First-principles data

Formula; Space group; Theory; CBM effective mass [m_e]
NpFeBaO5; C2/c, #15; r2SCAN+U; 2.30
HgCu2I3Cl; Cm, #8; r2SCAN+rVV10; 0.26
Na7O2I2Cl; I4/mmm; DFT (r2SCAN); 0.35
InMg2Cs2Cl7; I4/mmm, #139; r2SCAN+rVV10; 0.82
AgKCsF6; C2, #5; DFT (r2SCAN); 33.00
K3B12H12I; R-3m, #166; DFT (r2SCAN); 0.44
ZnBr2·2H2O; Immm; r2SCAN+rVV10; 0.38
Ga2CuGeO6; P1, #1; DFT (r2SCAN); 4.00
PuMgNa2Te4; P2/m, #10; r2SCAN+rVV10; 5.90
CaTl2RbCl5; Immm, #71; r2SCAN+rVV10; 1.50
Rb2MnGeI6; P1; r2SCAN+U+rVV10; 0.76
SnMgTe2; P3m1, #156; r2SCAN+rVV10; 0.39